crystal, symmetry, system, method, ionization energy [eV]
(11-20) rhombohedral BaMoF6 surface, No. 166, 11.2 Å film, r2SCAN+D3(BJ)-ATM, 5.53